Computed values

At the r²SCAN level, ZrTi3CrMn3Fe4 (space group Cm) shows a largest atomic moment of 2.77 μB, a magnetisation of 0.72 T and a size of the spin polarisation at Fermi level of 14 %.
At the r²SCAN level, W2ReBe4B4 (space group I4/mmm) shows a net moment of 0.0 μB/atom.
According to r²SCAN, BaCaB4C4 (space group P2/c) has a volume of 12 Å³/atom.
At the r²SCAN level, AlAsO4 (space group P3121) shows a shear modulus of 27 GPa and a Young's modulus of 65 GPa.
At the r²SCAN+rVV10 level, LaCu3O2(CO3) (space group P3m1) shows a density of 4.70 g/cm³, an energy above competing phases of 180 meV/atom and a cohesive energy of 5.40 eV/atom.
At the r²SCAN+U level, MgMo2O5 (space group Cmcm) shows a density of 4.89 g/cm³ and an energy above competing phases of 95 meV/atom.
At the HSE06 level, LiBe3BO5 (space group P21) shows a theoretical least direct gap of 9.63 eV.
At the r²SCAN+rVV10 level, Bi2SnS5 (space group P21/m) shows a volume of 25 Å³/atom.
At the a learned potential, on a structure that the potential relaxed and DFT didn't level, LiCo2Al (space group Fm-3m) shows a volume by a learned potential, on a structure that it relaxed and DFT didn't of 11.34 Å³ per atom, a formation energy by a learned potential, on a structure that it relaxed and DFT didn't of -0.081 eV per atom and an energy above rivals by a learned potential, on a structure that it relaxed and DFT didn't of 218 meV per atom.
At the r²SCAN level, Er2Al3N5 (space group Cmc21) shows a volume of 12 Å³/atom.
At the r²SCAN level, cubic PbZrO3 (space group Pm-3m) shows a density of 7.99 g/cm³, an energy above competing phases of 92 meV/atom and a cohesive energy of 6.06 eV/atom. In experiments on it, the density is 7.9826 g/cm³ (cubic perovskite, 520 K, X-ray density from lattice constant).
According to PBEsol+DMFT at 600 K, paramagnetic, V7CrGa4N4 (space group P63mc) (double counting: following, bands: pbesol, kelvin: 600) has a paramagnet's gap by DMFT of 0.0 eV, a mass enhancement by DMFT of 1.66, an electronic heat capacity coefficient γ by DMFT, per formula unit of 58.0 mJ/(mol K²), a lasting local moment by DMFT of 1.56 μB and an instantaneous local moment by DMFT of 2.5 μB.